Simulation summary

| Compound | Space group | Case | Theory | Remark | Computed max. energy gap near E_F [eV] |
|---|---|---|---|---|---|
| K2P3 | No. 70 | neutral V_{P} center (site 1 of 2), 40 atoms/cell | evGW0@r2SCAN | doubtful | 1.622 |